PbCdSSe (space group #156), uniaxial strain ε = -0.5% along [11-20]; GGA-PBE; cell volume per atom: 25.4 Å^3/atom